Computed values

According to rev-vdW-DF2, BiScSe₃ (R3m, no. 160) has a theoretical density of 6.18 g/cc and an energy above the lowest-energy combination of other phases of 41 meV per atom.